Computed values

Zr2MoCu [P4/mmm] / DFT-r2SCAN / V/N: 18.0 A^3/atom
TiNbMoZn [P4mm] / DFT-HSE06 / V/N: 16.0 A^3/atom